Computed values

Q: What does r²SCAN give for SnInCu6 in P-6m2 (fixed Ni6InSn cell)?
A: The ρ(300 K) is 4.5 uOhm cm.